Simulation summary

DFT-r2SCAN gives CoFeHf₂ (Fm3̄m) a density of 12.49 g/cm^3, an energy relative to competing phases of 24 meV per atom, an E_coh of 5.81 eV atom⁻¹ and a total density of states (TDOS) at EF of 0.43 per eV per atom.

r2SCAN+rVV10 gives CrH₂O₄V (P2₁/c) a density of 4.47 g/cm^3, an energy relative to competing phases of 8 meV per atom and an E_coh of 5.13 eV atom⁻¹.

DFT-r2SCAN gives Ag₅CTi₂ (P3̄m1) a density of 8.46 g/cm^3, an energy relative to competing phases of 29 meV per atom, an E_coh of 4.18 eV atom⁻¹ and a total density of states (TDOS) at EF of 0.48 per eV per atom.

r2SCAN+rVV10 gives S₂ScTl (P6₃/mmc) a density of 5.71 g/cm^3, an energy relative to competing phases of -30 meV per atom and an E_coh of 4.79 eV atom⁻¹.

DFT-r2SCAN gives NaY2RuIrH12 (R3m) a density of 5.05 g/cm^3, an energy relative to competing phases of 7 meV per atom and an E_coh of 3.57 eV atom⁻¹.

DFT-r2SCAN predicts that Mn₃Ni₂Rh (P3̄m1) has a density of 8.19 g/cm^3, an energy relative to competing phases of -10 meV per atom, an E_coh of 4.43 eV atom⁻¹ and a total density of states (TDOS) at EF of 0.14 per eV per atom.

r2SCAN+U predicts that FeGaRh2O6 (Pc) has a density of 6.91 g/cm^3 and an energy relative to competing phases of 18 meV per atom.

DFT-HSE06 gives CdMg₇O₈ (R3̄m) a density of 4.37 g/cm^3 and an energy relative to competing phases of 28 meV per atom.

Experiment gives Cs2O3Sn2 (orthorhombic, Pnma) a density of 4.84 g/cm³. DFT-r2SCAN predicts that Cs₂O₃Sn₂ (R3̄m) has a density of 4.98 g/cm^3, an energy relative to competing phases of 22 meV per atom and an E_coh of 3.90 eV atom⁻¹.

As measured, Al2S3 (P61) has a cohesive energy of 4.59 eV per atom (heats of formation). As measured, Al2S3 (wurtzite, P63mc) has a density of 2.55 g/cm³. DFT-r2SCAN predicts that Al₂S₃ (I4₁/amd) has a density of 2.69 g/cm^3, an energy relative to competing phases of -68 meV per atom and an E_coh of 4.45 eV atom⁻¹.

DFT-r2SCAN predicts that TcZr₈ (C2/m) has a density of 6.88 g/cm^3, an energy relative to competing phases of 18 meV per atom, an E_coh of 5.83 eV atom⁻¹ and a total density of states (TDOS) at EF of 0.95 per eV per atom.

SCAN gives BaY2O4 (Pnma) a density of 5.80 g/cm^3.

DFT-r2SCAN gives BaPt4Sn6P6 (R-3) a density of 8.68 g/cm^3, an energy relative to competing phases of -7 meV per atom, an E_coh of 4.43 eV atom⁻¹ and a total density of states (TDOS) at EF of 0.00 per eV per atom.

Experimentally, B2Be (hexagonal, P6/mmm) has a density of 2.42 g/cm³ (theoretical density). DFT-r2SCAN gives B₂Be (Cmcm) a density of 2.21 g/cm^3, an energy relative to competing phases of -37 meV per atom, an E_coh of 5.50 eV atom⁻¹ and a total density of states (TDOS) at EF of 0.08 per eV per atom.

DFT-r2SCAN predicts that Be₄HgSe₂Te₂ (P3m1) has a density of 5.54 g/cm^3, an energy relative to competing phases of 86 meV per atom and an E_coh of 3.34 eV atom⁻¹.

vdW-DF3-opt2 predicts that NbS₄Te (P2₁/c) has a density of 4.18 g/cm^3, an energy relative to competing phases of 59 meV per atom and a total density of states (TDOS) at EF of 0.16 per eV per atom.